Simulation summary

When tetragonal BaCaCr2O6 [P4/mmm] ((001) in-plane biaxial strain of -2%) is calculated with PBEsol (remark: not the ground state; doubtful), the largest spin moment on one atom is 1.720 μB and the energy relative to the unstrained cell is 4.752 meV/atom.

When Y2NiAlO6 [P4/mmm] (at 4.5 GPa) is calculated with PBE (remark: doubtful), the largest spin moment on one atom is 0.326 μB.

When trigonal Sr3MnGe5O14 [P321] is calculated with r2SCAN, the largest spin moment on one atom is 4.530 μB.

When La5Ni3In2 [I213] is calculated with PBE, the largest spin moment on one atom is 0.000 μB.